Calculated properties

Q: What does r2SCAN give for ordered BaSe$_{0.25}$Te$_{0.75}$ in #47 (pressurized to 1.5 GPa)?
A: The longest Ba bond length in the first coordination shell is 3.521 Å and the change in cell volume is -4.128 %.

Task: estimate the HSE06 result for BaAl$_{2}$SiSe$_{6}$ in #1 (biaxially strained by -1.2% in the (010) plane).
Answer: longest Ba bond length in the first coordination shell 3.788 Å and out-of-plane strain normal to (010) 0.707 %

Task: estimate the r2SCAN result for Ba3As2P4N8O6 in P-1.
Answer: longest Ba bond length in the first coordination shell 3.168 Å

Q: What does r2SCAN give for BaSrAl$_{4}$S$_{4}$Se$_{4}$ in #21 (pressurized to 6 GPa)?
A: The longest Ba bond length in the first coordination shell is 3.173 Å and the change in cell volume is -12.17 %.